Simulation summary

formula  theory  remark  adatom adsorption energy at the lower step edge, referenced to the isolated atom (negative if bound) [eV]
isolated Ta adatom on Zr(0001) at an A step (square microfacet)  GGA-PBEsol  the same calculation in r2SCAN+rVV10 missed its lab check on metal adatoms; the adatom is metastable, as it's lower once it enters or rearranges the surface  -7.605
a single Fe adatom at an A step (with a square microfacet) of Re(0001)  r2SCAN+rVV10  this method missed its lab check on metal adatoms  -5.125
isolated Al adatom at an Ge-alloyed B-type step edge on Al(111) (Ge in alternate edge sites)  r2SCAN+rVV10  this method missed its lab check on metal adatoms; the adatom is metastable, as it's lower once it enters or rearranges the surface; the added element's arrangement is assumed  -3.363
Mn monomer at a close-packed step on V(110)  GGA-PBEsol  the same calculation in r2SCAN+rVV10 missed its lab check on metal adatoms; functionals disagree on its spin  -4.447
isolated Bi adatom on Cu(111) at an A step (square microfacet)  GGA-PBEsol  the same calculation in r2SCAN+rVV10 missed its lab check on metal adatoms  -4.175
a single Zn adatom at a close-packed step of Ir(100)  GGA-PBEsol  the same calculation in r2SCAN+rVV10 missed its lab check on metal adatoms  -3.082
Sn monomer at a close-packed step on Nb(110)  r2SCAN+rVV10  this method missed its lab check on metal adatoms; the slab's magnetism may be an artefact  -5.315
one Hf adatom at the triangular-microfaceted B step of the Pd(111) surface  r2SCAN+rVV10  this method missed its lab check on metal adatoms; the adatom is metastable, as it's lower once it enters or rearranges the surface; the slab's magnetism may be an artefact  -9.024